Computed values

Task: estimate the GGA-PBEsol result for zinc on the sodium site (Zn(Na)) in tetragonal NaTlO2 [I41/amd, tetragonal] (1-in-8 replacement).
Answer: substitution energy 0.8 eV

Task: estimate the AM05 result for osmium on the iron site (Os(Fe)) (site 2 of 4) in cubic Fe13Ge3 [Pm-3m, cubic] (1-in-26 replacement) (remark: doubtful: it includes the strain energy of another functional's geometry).
Answer: substitution energy 0.6 eV

Task: estimate the DFT-LDA result for silicon on the arsenic site (Si(As)) (site 1 of 3) in orthorhombic In8N3As5 [Pmm2, orthorhombic] (1-in-10 replacement) (remark: doubtful: it includes the strain energy of another functional's geometry).
Answer: substitution energy 1.3 eV

Q: What does SCAN+rVV10 give for Fe substituting for Cu (site 2 of 2) in Cu3PSe4 [Pmn21] (1 in 12) (remark: doubtful: it includes the strain energy of another functional's geometry)?
A: The substitution energy is 0.4 eV.

Q: What does HSE06 hybrid DFT give for Au substituting for Ag (next to 12 Ag) in ZrAg5 [C2/m] (1 in 30)?
A: The substitution energy is -0.1 eV.

Q: What does GGA-PBEsol give for gallium on the indium site (Ga(In)) in rhombohedral La3Ir8In [R3m, rhombohedral] (1-in-4 replacement)?
A: The substitution energy is 0.1 eV.

Q: What does SCAN+rVV10 give for selenium on the sulfur site (Se(S)) (6-fold site) in trigonal Bi3TeS2 [P-3m1, trigonal] (1-in-12 replacement)?
A: The substitution energy is 0.1 eV.

Q: What does HSE06 hybrid DFT give for sulfur on the arsenic site (S(As)) (site 4 of 4) in triclinic GaAl4PAs4 [P1, triclinic] (1-in-12 replacement) (remark: doubtful)?
A: The substitution energy is 0.5 eV.